Simulation summary

CuBC4N4 in P-43m, +2% biaxial strain in the (110) plane / TM / average volume per atom 15.8 A^3/atom